compound	space group	functional	magnetic moment [μ_B/atom]
strontium beryllium indium iodide (Sr3BeIn8I32)	No. 1	optB86b-vdW	0.00
Al3SbTe3	No. 33	r2SCAN+rVV10	0.00